Calculated properties

1. NiSi [Pmmn], dilute B solute: DFT-r2SCAN dissolution energy of boron 1.12 eV, dissolution energy of boron at saturation 1.12 eV, B solute misfit volume ΔV -6.2 Å3